Computed values

FeCo3Au3 (#8), uniaxial strain ε = +1.5% along [100] / DFT (PBEsol) / maximum distance from Au to its first-shell neighbors 2.929 Å / strain averaged over the two transverse directions -0.592 %
Ca2Au2Ga3Al (#8), at p = 8 GPa / DFT (r2SCAN) / maximum distance from Au to its first-shell neighbors 3.049 Å / dilatation ΔV/V -8.102 %
ZrAu3 (#59), under biaxial strain of +1.5% in the (010) plane / DFT (r2SCAN) / maximum distance from Au to its first-shell neighbors 3.046 Å / lattice strain perpendicular to the (010) planes -1.808 %
AuAg2Te2 (#12), under biaxial strain of +1.2% in the (010) plane / DFT (PBEsol) / maximum distance from Au to its first-shell neighbors 2.909 Å / lattice strain perpendicular to the (010) planes -0.993 %
AuPd3 (#65), at p = 1.5 GPa / DFT (r2SCAN) / maximum distance from Au to its first-shell neighbors 2.797 Å / dilatation ΔV/V -0.831 %
CuNi2AuIn2 (#65), uniaxial strain ε = -3% along [001] / DFT (r2SCAN) / maximum distance from Au to its first-shell neighbors 3.115 Å / strain averaged over the two transverse directions 1.992 %
Au6In5 (#12), uniaxial strain ε = -3% along [100] / DFT (r2SCAN) / maximum distance from Au to its first-shell neighbors 3.668 Å / strain averaged over the two transverse directions 1.388 %